Calculated properties

[DFT-r2SCAN] Zn₅S₂SeTe₂ (space group R3m, rhombohedral), uniaxially strained by +1.5% along [11̄00], zero transverse strain: calculated energy gap = 0.80 eV